Q: What does rev-vdW-DF2 give for the reaction Si3H8* → SiH3SiHSiH3* + H* on Si-terminated C54-TiSi2(111) precovered with 8.8 Si per nm² (1.36 nm² cell)?
A: The Si-H distance in the transition state (breaking bond) is 1.66 Å, the magnitude of the transition state's imaginary frequency (rigid slab) is 163 cm-1, the net Bader charge on the adsorbate in the transition state is -0.13 e and the zero-point correction to the forward barrier is -0.08 eV.

Task: estimate the rev-vdW-DF2 result for H atom transfer from adsorbed SiH2OH to the Si-terminated (112) surface of tetragonal MoSi2, leaving SiHOH* (remark: the barrier may be too low, as DFT didn't follow the whole path).
Answer: Si-H distance in the transition state (breaking bond) 1.80 Å, magnitude of the transition state's imaginary frequency (rigid slab) 286 cm-1, net Bader charge on the adsorbate in the transition state -0.02 e and zero-point correction to the forward barrier -0.05 eV